Calculated properties

Hf substituting for Ti (14-fold site) in Ti2Pt2Cu2InAl in P-4m2 (1 in 8) was studied in HISS, where its density of electronic states g(E) within roughly 0.4 eV on either side of the Fermi level equals 0.242 states/eV per atom.

NaCuAgPS4 in I-4 was studied in HSE06 hybrid DFT, where its heat of formation equals -0.56 eV per atom.